At the HSE06 level, tetragonal PbGeSe₂ in P4/nmm, tetragonal shows a formation energy of -0.33 eV per atom. According to HSE06+D3, PtN2O2 in R-3m has a theoretical VBM–CBM gap of 3.36 eV. According to r2SCAN+SOC, B11 AuTi in P4/nmm, tetragonal ([001] axis strained uniaxially by +0.8%) has a theoretical VBM–CBM gap of 0.00 eV. At the PBEsol level, PtPbF6 in R-3 (on the lattice of NiPbF6) (remark: without LO-TO splitting) shows a top zone-centre optical mode of 606 cm⁻¹. According to PBEsol, monoclinic Zn₂CdSeTe₂ in P2, monoclinic ([010] axis strained uniaxially by -1.2%) (remark: without LO-TO splitting) has a top zone-centre optical mode of 207 cm⁻¹. According to PBEsol, rhombohedral Ga₇NAs₆ in R3m, rhombohedral (at the lattice parameters of In₇NAs₆) has a theoretical VBM–CBM gap of 0.00 eV. At the r2SCAN level, rhombohedral SnPd₂Ca in R3̄m, rhombohedral shows a cell volume per atom of 21.3 Å3/atom. At the optB88-vdW level, rhombohedral CoNiO₂ in R3̄m, rhombohedral (+3.6% (0001) biaxial strain) shows a cell volume per atom of 10.2 Å3/atom.